## Be2RuH6 (Fm-3m)
r²SCAN results
remark: without LO-TO splitting
highest optical phonon frequency at Γ: 2281 1/cm

## NiSi2 (Pnnm), on the lattice of PtSi2
r²SCAN results
remark: without LO-TO splitting
highest optical phonon frequency at Γ: 354 1/cm

## K2ThCu2S4 (C2/m), at 6 GPa
PET-OMat-S+D3(BJ) (machine-learned potential) results
remark: without LO-TO splitting
highest optical phonon frequency at Γ: 342 1/cm

## TiCo2In (Fm-3m), on the lattice of HfCo2In
GGA-PBEsol results
remark: without LO-TO splitting
highest optical phonon frequency at Γ: 196 1/cm

## NbCu (Cmcm)
MACE-MPA-0 (machine-learned potential) results
remark: without LO-TO splitting
highest optical phonon frequency at Γ: 211 1/cm

## post-perovskite CaPtO3
GGA-PBEsol results
remark: without LO-TO splitting
highest optical phonon frequency at Γ: 656 1/cm

## CuAlSn2O6 (R3)
rigid-ion Morse (force field) results
remark: without LO-TO splitting
highest optical phonon frequency at Γ: 814 1/cm

## HfSSe (P3m1), -2.4% biaxial strain in the (0001) plane, other dimensions held
r²SCAN+D3(BJ) results
remark: without LO-TO splitting
highest optical phonon frequency at Γ: 340 1/cm